Simulation summary

When Pd3Si (Pnma) is measured, the formation enthalpy is -252.3 kJ/mol. With r2SCAN, we obtain for Pd3Si in Pnma a formation energy of -0.6 eV atom⁻¹.
In experiments on CsCl (Pm-3m), the bulk modulus is 17.12 GPa (CsCl structure, Murnaghan fit to 45 kbar, piston displacement compression). Calculations on α-cesium chloride in Pm-3m with HSEsol yield a K0 of 19 GPa.